Q: What does r²SCAN with HSE06 band edges give for the Si (100)–α-FeSi$_{2}$ interface, with segregated As (remark: this method failed its lab check)?
A: The electron injection barrier is 0.49 eV and the hole injection barrier is 0.63 eV.

Task: estimate the r²SCAN with HSE06 band edges result for the F-terminated diamond (111)–CuTe interface (remark: this method failed its lab check).
Answer: electron injection barrier 1.75 eV and hole injection barrier 3.55 eV

Task: estimate the r²SCAN+rVV10 with HSE06 band edges result for an Ag (100) [Fm$\bar{3}$m] contact on Li$_{3}$NbO$_{4}$ (100) [I$\bar{4}$3m] (remark: this method failed a lab check: a barrier's change between two metals on one substrate).
Answer: electron injection barrier 1.34 eV and hole injection barrier 4.14 eV

Q: What does r²SCAN with HSE06 band edges give for the 6H-SiC (0001)–YCo$_{5}$ interface (remark: this method failed its lab check)?
A: The electron injection barrier is 1.08 eV and the hole injection barrier is 1.83 eV.

Task: estimate the r²SCAN+rVV10 with HSE06 band edges result for a TiC (100) [Fm$\bar{3}$m] contact on Mg$_{2}$SiO$_{4}$ (100) [Pnma] (remark: this method failed a lab check: a barrier's change between two metals on one substrate).
Answer: electron injection barrier 3.60 eV and hole injection barrier 3.18 eV

Task: estimate the r²SCAN with hybrid band edges result for amorphous Ca0.8Zr0.2O1.2 on GaN (remark: a learned potential made the glass; this method failed a lab check: barrier for electrons).
Answer: ΔE$_{c}$ (insulator minus the semiconductor) 1.546 eV

Task: estimate the r²SCAN+rVV10 with HSE06 band edges result for Fm-3m Ni(110) on P6/mmm Li3N(10-10) (remark: this method failed a lab check: a barrier's change between two metals on one substrate).
Answer: electron injection barrier 0.22 eV and hole injection barrier 1.79 eV

Q: What does r²SCAN with hybrid band edges give for the interface between a-Al$_{0.8}$Sn$_{0.2}$O$_{1.37}$N$_{0.15}$ and GaN (remark: a learned potential made the glass; this method failed a lab check: barrier for electrons)?
A: The ΔE$_{c}$ (insulator minus the semiconductor) is 0.868 eV.